PBE0-D3(BJ)/SMD//B3LYP-D4 gives the aqueous cleavage of the Si-N bond of Si(OSiH3)2(NH2)-NHSiH3 (a cluster model of silicon oxynitride) by HF2⁻ (3 further explicit waters, etchant at 1 mol/L, associative path) (remark: this method missed its lab check) a Gibbs energy of the reactant complex relative to the separated reactants (25 °C) of 30.6 kJ/mol, a Gibbs energy of the first transition state relative to the separated reactants (Si-F forms, 25 °C) of 44.3 kJ/mol, a Gibbs energy of the first intermediate relative to the separated reactants (adduct, 25 °C) of -14.8 kJ/mol, a Gibbs energy of the second transition state relative to the separated reactants (Si-F forms, 25 °C) of 25.0 kJ/mol, a Gibbs energy of the second intermediate relative to the separated reactants (adduct, 25 °C) of -11.2 kJ/mol and a Gibbs energy of the third transition state relative to the separated reactants (H transfer, 25 °C) of 10.2 kJ/mol.